First-principles data

1. SiO2 on (001)-oriented Si (structure model 3), Si dangling bond (backed by three Si, a centre of the Pb family) near the interface, 0.9 Å from interface 1 on the Si side: DFT-r2SCAN (remark: one site in one model; one charge is only metastable; the same calculation in HSE06 failed its lab check) +1/0 trap level above the silicon valence band edge -0.15 eV
2. interstitial H near the interface of HfO2/SiO2 on Si(001), 6.5 Å on the Si side of interface 1, the top Si(001) face under SiO2, coordinated by 2 Si at charge +1 and by 1 Si at charge -1: DFT-HSE06 (remark: one site in one model; a metastable level; this method missed its lab check) 0/-1 trap level above the silicon valence band edge 0.67 eV, trap depth below the Si conduction band, 0/-1 transition 0.45 eV, trap energy E_T − E_V for the 0/-1 transition, with respect to the a-SiO2 valence band 4.64 eV, (0/-1) charge transition level below the CBM of amorphous SiO2 2.83 eV, trap energy E_T − E_V for the 0/-1 transition, with respect to the a-HfO2 valence band 3.89 eV, (0/-1) charge transition level below the CBM of amorphous HfO2 1.67 eV